First-principles data

Sn2Ge2SSe3 (Pm), +0.8% biaxial strain in the (001) plane
functional: rev-vdW-DF2
directional harmonic mean hole mass ⟨1/mh*⟩⁻¹: 0.251 m_0
elastic strain energy: 0.715 meV per atom
mean in-plane stress σ∥ (positive = tensile): 0.618 GPa

AuCuSn8 (C222), -0.8% uniaxial strain along [010]
functional: DFT-PBE
cell volume per atom: 25 Å^3/atom